* FeHg₂Ga [P4₂/mnm]: DFT (PBE) volume per atom 20.1 Å3/atom
* antifluorite dipotassium selenide [Fm3̄m]: revPBE calculated direct gap Eg,dir 2.418 eV
* PdFePtNi [Pmmm]: r²SCAN+rVV10 (remark: doubtful: it includes the strain energy of another functional's geometry) heat of formation -0.21 eV atom⁻¹
* PtCd3Se3Te [P4/mmm]: DFT (PBEsol) heat of formation -0.27 eV atom⁻¹
* Co₃Sn₂ [R3̄m], under biaxial strain of +3% in the (0001) plane: DFT (PBEsol) ε⊥ (normal to the (0001) plane) -1.769 %
* InSbSe₃ [R3m]: DFT-LDA volume per atom 25.4 Å3/atom
* Au₃Ag₂ [P3̄m1]: SevenNet-0 (machine-learned potential) B0 94 GPa
* germanium (Ge): DFT (PBE) crystallographic density Dx 5.053 g/cc, avg. NN distance rNN 2.494 Å, cell length a 5.758 Å, mean distance d_avg of the 4 nearest atoms from the Ge site 2.494 Å; vs measured: density 5.32 g/cm³ (diamond, 298 K), a = 5.66 Å (diamond, 300 K)
* InGaS₂ [P3̄m1]: optB88-vdW volume per atom 24.7 Å3/atom
* MgCd₃Zn₂S₆ [P3m1]: r2SCAN meta-GGA direction-averaged hole mass mh (harmonic mean) 0.517 m_e
* orthorhombic lutetium chromite, at p = 3 GPa: DFT (PBEsol) (remark: not the ground state; doubtful) d_min(Lu–first shell) 2.157 Å
* WSeO₆ [P4/mmm]: DFT (PBE) average DOS within approximately ±0.2 eV of the Fermi level 0.521 states/eV per atom
* rhombohedral bismuth iron oxide [R3c]: WC calculated direct gap Eg,dir 0.796 eV
* CoPtSi₄ [R3̄m]: MACE-MPA-0 (machine-learned potential) (remark: without LO-TO splitting) top zone-centre optical mode 366 cm-1
* SnGe₂SiO₈ [P3], at p = 10 GPa: DFT (PBE) volumetric change -16.35 %
* GaNbC₂ [P6₃mc]: WC calculated direct gap Eg,dir 0.909 eV
* RuZrMo₄N₆ [P3m1], uniaxial strain ∥ [11̄00]: +2%: SevenNet-0 (machine-learned potential) total energy per atom referenced to zero strain 1.935 meV atom⁻¹, longitudinal stress in uniaxial tension (+) or compression (−) 4.118 GPa
* GaY₂BN₄ [Pm]: r2SCAN meta-GGA electron effective mass 0.90 m_e
* Sc₂TlPAs₂ [P6̄m2]: WC calculated E_gap 0.00 eV
* Mg₆S₄SeTe [P3m1]: DFT (PBEsol) (remark: doubtful) static dielectric constant ε0 7.3
* TaNbN₂ [Imm2], uniaxial strain ∥ [001]: +3%: MACE-MPA-0 (machine-learned potential) volume per atom 11.1 Å3/atom
* ScBiFe₂O₆ [R3], ferromagnetic: DFT (PBEsol) average DOS within approximately ±0.2 eV of the Fermi level 0.511 states/eV per atom, spin polarization around the Fermi energy -99.84 %, maximum local spin moment 3.536 μB
* MoCrAs₄ [P2]: DFT (PBEsol) magnetization M 0.00 μB/atom
* Li₂TaAsO₆ [R3], fixed Li₂TaNbO₆ cell: DFT (PBE) avg. NN distance rNN 1.956 Å, mean distance d_avg of the 6 nearest atoms from the As site 1.901 Å
* Rb₃CrF₆ [I4/mmm]: MACE-MPA-0 (machine-learned potential) volume per atom 21.3 Å3/atom
* NbTiSi2 [Cmmm], on the lattice of HfTiSi2: DFT (PBEsol) avg. NN distance rNN 2.651 Å, mean distance d_avg of the 12 nearest atoms from the Nb site 2.842 Å
* orthorhombic chromium monoboride, uniaxial strain ∥ [010]: +1%: r2SCAN meta-GGA softest optical mode frequency at q = 0 (negative if unstable) 282.6 cm-1
* Ga3AsBi2 [P3m1], on the lattice of Ga3AsSb2: DFT (PBEsol) average DOS within approximately ±0.2 eV of the Fermi level 0.097 states/eV per atom
* Hg6SSe5 [P3m1]: DFT (PBEsol) (remark: doubtful: it includes the strain energy of another functional's geometry) heat of formation -0.16 eV atom⁻¹
* GeSiO4 [C2221]: DFT (PBE) heat of formation -2.21 eV atom⁻¹
* Ruddlesden-Popper Ba₂ZrO₄ [I4/mmm], uniaxial strain ∥ [110]: +3%: HSE06@PBE calculated direct gap Eg,dir 5.031 eV
* Si₃Ge₃N₈ [Pm], under biaxial strain of +1.5% in the (010) plane: DFT (PBEsol) cell length a 7.962 Å, unit-cell parameter b 2.987 Å, unit-cell parameter c 7.990 Å, crystallographic density Dx 4.166 g/cc, avg. NN distance rNN 1.782 Å, d_min(Si–first shell) 1.744 Å